Computed values

compound & symmetry & case & functional & remark & result \\
\hline
a parallel bilayer of CdI2-type ZnBr2 with its upper layer shifted 7/12 of the cell's long diagonal from AbC CaB stacking & - & sites lettered from the bottom, anions in capitals, AbC AbC is at 1/3 & r2SCAN+rVV10 & not checked against measurements & E_rel (reference: AbC AbC stacking) 6.82 meV per unit cell; van der Waals gap (distance between facing atomic planes) 3.361 Å \\
alpha-AlF₃ (011̄2), 6-fold coordinated site & - & reaction Al(CH3)2* + F* + Al(CH3)3(g) → Al(CH3)3* + AlF(CH3)2(g) at a top Al atom (originally bonded to 6 F), cell area 1.92 nm² & rev-vdW-DF2//r2SCAN+rVV10 & not checked against measurements & energy of reaction for ligand uptake 0.52 eV \\
free-standing ZrO₂ slab (parent phase: polar orthorhombic Pca21, orientation: (101), cation layers: 8) & - & c-axis polarization, NH-for-O substitution on both sides of the slab (1 per side, cell area 37 Å²) & r2SCAN+rVV10 & not checked against measurements; it may have no barrier to the lower form; only metastable & average bond length of nitrogen bonded to 4 cations within the film 2.12 Å; mean net atomic charge (Bader) of N with 4 nearest-neighbour cations, film interior -1.66 e \\
ordered In₀.₂₅Al₀.₇₅P & No. 215 & point defect Ruᵢ, chemically ordered alloy & DD-RSH-CAM & a lower state may be missing; a further charge may be stable; this method missed its lab check & maximum stable charge state 2 e \\
Si(100)-(2×1) with the dangling bond of every dimer atom saturated by one Cl & - & surface Si atom (bonded to Cl and 2 Si, and to B of the adsorbate; 1.9 Å below the adsorbate-free surface's top heavy atom) beside reacted BH3 (inserted into a surface Si-Si bond), at a coverage of 0.85/nm² & HSE06 ΔSCF on r2SCAN+rVV10 geometries & its lab check passed, but had no case like this; other products may be lower & Si 2p3/2 core ionization energy (relative to the vacuum level of the surface with no adsorbate, calibrated using one experimental peak) 105.62 eV; EB(Si 2p3/2) − EB(substrate Si 2p3/2) 0.55 eV \\
gaseous MoH4Cl & - & - & ωB97M-V//ωB97X-D3(BJ) & - & ground-state multiplicity 2 \\
sapphire (Al₂O₃) & - & Ca_Al-V_Al complex, charge -3, spin 1/2, about C1 symmetry, nucleus: Al with 6 O at 1.83 to 1.98 Å, 1.83 Å from the atom with the most spin & PBEsol on HSE06 geometries & - & quadrupole coupling constant CQ(²⁷Al) -5.65 MHz; Voronoi atomic spin population ρ -0.004 electrons \\
dissociation of adsorbed CH₃OH into adsorbed CH₃ and OH on Mo(110) with 2.3 cyclopentadienyl (Cp) per nm² already adsorbed & - & A = 1.75 nm² & harmonic transition-state theory on optB88-vdW//rev-vdW-DF2 & the same calculation in rev-vdW-DF2 missed its lab check on clean surfaces' barriers & log10 k_fwd (s⁻¹) at 200 °C 5.2; log10 k_fwd (s⁻¹) at 300 °C 6.8; log10 k_fwd (s⁻¹) at 400 °C 7.9; 300 °C reverse rate constant per site at unit coverages, log10(k/s⁻¹) -10.5 \\
zircon-type ZrSiO₄ & - & F_O-V_O complex, lowest-energy structure taken separately for each charge & HSE & not checked against measurements & change in defect formation energy at -1.5% volumetric strain under hydrostatic deformation, charge state +1, Fermi level at the VBM -61 meV; change in defect formation energy at +1.5% volumetric strain under hydrostatic deformation, charge state +1, Fermi level at the VBM 48 meV; E_form(ε_biax = -2%) − E_form(ε_biax = 0), (001) plane, q = +1, EF = EV -117 meV; E_form(ε_biax = +2%) − E_form(ε_biax = 0), (001) plane, q = +1, EF = EV 38 meV; change in defect formation energy at -1% strain under uniaxial stress along [100] for charge state +1, most favorable orientation, Fermi level at the VBM -57 meV; change in defect formation energy at +1% strain under uniaxial stress along [100] for charge state +1, most favorable orientation, Fermi level at the VBM -19 meV \\
CH₃CHOH adsorbed on the (111) face of iridium after preadsorption of 1.9 C5H4CH3 groups per nm² & - & A = 1.61 nm² & RPBE//rev-vdW-DF2 & the same calculation in rev-vdW-DF2 missed its lab check on clean surfaces & formation energy relative to CH₄(g), H₂O(g) and H₂(g) 2.63 eV \\
Nb in place of one Ti atom 3.1 Å below the Si/Ti-terminated TiSi(210) surface & - & axes b < c < a & rev-vdW-DF2 & this method missed its lab check on pure metals & Nb_Ti defect formation energy with chemical potentials from solid Nb and solid Ti 0.18 eV; energy change on moving the impurity to this site from an equivalent site 5.1 Å below the surface -0.09 eV \\
water-induced Al–As bond scission in aqueous Al(OH)₂(H₂O)-AsH₂ (a molecular model of AlAs) & - & extra explicit H2O: 3, medium: pure water, reaction: hydrolysis & r2SCAN-D4/SMD//B3LYP-D4 & this method missed its lab check; the metal has fewer neighbors than in many solids, so may react far more easily than its film; the metal may hold too few waters; ωB97M-V's barriers on metals are below measured ones & maximum Gibbs energy rise from the reactants or any minimum to a later transition state at 25 °C 35.2 kJ/mol; log10 of the pseudo-first-order Eyring rate constant per bond in s⁻¹ at 25 °C in pure water 6.6 \\
wurtzite ZnO with 8.33% Be on the cation sublattice & - & biaxially strained (0%) (0001) film, single Zn₄₄Be₄O₄₈ SQS, coherent polarization reversal through the layered hexagonal phase & HSE06 on r2SCAN+rVV10 geometries & not checked against measurements & ferroelectric switching barrier 264.1 meV per formula unit \\
transfer of one chlorine atom from SiH₂Cl₂* to the surface, leaving SiH₂Cl*, on CoSi(100) (Co/Si-terminated, 3.4 preadsorbed CH₂CHCH₂/nm²) & - & A = 1.17 nm² & optB88-vdW//rev-vdW-DF2 & not checked against measurements; the layer rearranges into a higher form than its reference, and a lower one may exist; an adsorbed state may be short-lived; it may split as it lands & reaction energy relative to isolated adsorbed species, without coadsorbate interactions -0.44 eV \\
OsAl & No. 221 & - & PBEsol + non-self-consistent spin-orbit coupling on rescaled r2SCAN geometries & not checked against measurements & bulk ballistic conductance per unit area along [011] at 300 K 1.25 ×10¹⁵ S/m² \\
diamond (C) & - & Cᵢ-Hᵢ complex, net spin moment: 0 μB for charge +1, 1 μB for charge 0 & HISS & such values missed their lab check & E(q = +1, Req of q = 0) − E(q = +1, Req of q = +1) 0.11 eV; mean number of phonons emitted (Huang–Rhys factor) on relaxing in charge state +1 from the charge 0 geometry 1.2; effective harmonic phonon energy of the q = +1 potential energy curve in the +1/0 configuration coordinate diagram 90 meV; E(q = 0, Req of q = +1) − E(q = 0, Req of q = 0) 0.11 eV; mean number of phonons emitted (Huang–Rhys factor) on relaxing in charge state 0 from the charge +1 geometry 1.2; effective harmonic phonon energy of the q = 0 potential energy curve in the +1/0 configuration coordinate diagram 93 meV \\
initially unpassivated cubic TaN(100) with oxygen adsorbed to an areal density of 15.6 atoms/nm² & - & reaction H2O(g) → O(surface) + H2(g), cell area 0.77 nm² & RPBE//r2SCAN+rVV10 & not checked against measurements; a rebuilt layer, which a real surface needn't reach; r2SCAN+rVV10's magnetism here may be an artefact; the slab may be too thin; the starting surface has a lower form & average reaction energy from zero to this coverage -1.29 eV \\
WO₃ (amorphous) & - & reaction W-O + H2O → W-OH + H-O of one molecule with one W-O bond, attack at the W of one WO6 unit, 1.94 Å bond taken as typical, leaving O shared by 2 W with a bridging angle of 121° & PBE0-D3(BJ) on r2SCAN+rVV10 geometries & a learned potential made the glass; its cells are open ones, with large voids; the highest of 2 saddles; a higher saddle may lie on the way & calculated zone-center band gap of the transition-state supercell 4.36 eV \\
hydroxylated m-HfO₂(1̄11) slab with 2.3 singly coordinated and 2.3 bridge-bonded OH groups per nm² of surface & - & C atom (in a molecule with no bond to the surface; bonded to 3 H and C; one of 2 alike) of intact adsorbed Ru(EtCp)2, at a coverage of 0.76/nm² & HSE06 ΔSCF on r2SCAN+rVV10 geometries & not checked against measurements & core-level C 1s binding-energy shift (relative to C bonded to 3 H and C in gaseous Ru(EtCp)2) -0.44 eV \\
bare Si0.5Ge0.5(100), with buckled dimers (p(2×2)) & - & C atom (in C2H6N; bonded to 3 H and N; one of 2 alike) of reacted Sn(NMe2)4 (split into C6H18N3Sn (on Ge and Si) and C2H6N (on Si)), coverage 0.82 per nm² & HSE06 ΔSCF on r2SCAN+rVV10 geometries & not checked against measurements; one random arrangement of the alloy; other products may be lower & shift in C 1s binding energy from that of C bonded to 3 H and N in tetrakis(dimethylamido)tin(IV) vapour -0.65 eV \\
amorphous Ga-Zn oxide (Ga:Zn = 1:5) & - & O atom (of a hydroxyl; neighbours Zn at 2.02 Å (which has 4 O), Zn at 2.06 Å (5 O), Zn at 2.06 Å (4 O); H at 0.975 Å; 0.97 Å from the defect) at interstitial H (charge +1; as a hydroxyl; nearest metals Zn at 2.4 Å, Zn at 2.4 Å, Zn at 2.5 Å, Zn at 2.6 Å and Zn at 2.8 Å), 1 eV broadening, energy scale calibrated to ZnO's measured peak & r2SCAN with half a core hole & such values missed their lab check; a learned potential made the glass; includes a lasting rearrangement of the glass & E_onset (O K-edge, σ = 0.25 Mb) 534.05 eV; center of gravity of the O K-edge absorption from 528 to 548 eV 540.09 eV; location of the 1st of 2 maxima in the O K-edge absorption cross-section 539.0 eV; energy of the 2nd of 2 maxima in the oxygen K-edge X-ray absorption spectrum 544.6 eV \\
an O vacancy with added N near the interface of amorphous SiO2 on β-Ga2O3(-201) & - & 1.0 Å into the β-Ga2O3 from interface 1 & HISS & one site in one model; shallow levels aren't counted; the passivant doesn't stay bonded at the defect; includes a wider rearrangement of the stack; probably a metastable form; a more oxidized form may be more stable; its depth differs with its charge & thermodynamically stable charge state with Fermi level at the conduction band edge of β-Ga₂O₃ -1 e \\
Si(001)/SiO₂/HfO₂ stack & - & Si atom (bonded to 4 O at 1.60 to 1.63 Å; bonded to the added O; 1.7 Å into the amorphous SiO2 from the SiO2/HfO2 interface nearest the channel's upper face) at interstitial O (charge -2; 3.1 Å into the amorphous SiO2 from the SiO2/HfO2 interface nearest the channel's upper face) in a stack & r2SCAN ΔSCF on HSE06 geometries & atoms' shifts narrowly missed their lab check; one small model of the interface; includes a wider rearrangement of the stack; atoms move off their sites; the frozen core made Si's shifts 12% too large in test molecules; includes this model's interface dipole & Si 2p core-level binding-energy shift ΔEB from the average peak position inside the pristine silicon 2.89 eV \\
4H-SiC & - & C_Si-Ti_Si complex, 4H polytype, charge -1, spin 1/2, on the quasi-cubic site of Si and the quasi-cubic site of Si, about C1 symmetry, nucleus: Si with 4 C at 1.84 to 1.90 Å, 3.17 Å from the atom with the most spin & HSE & the isotropic part lacks core polarization & ²⁹Si principal hyperfine coupling constant (smallest in magnitude) -29.0 MHz; ²⁹Si principal hyperfine coupling constant (intermediate in magnitude) -29.3 MHz; largest-magnitude principal component of A(²⁹Si) -33.2 MHz \\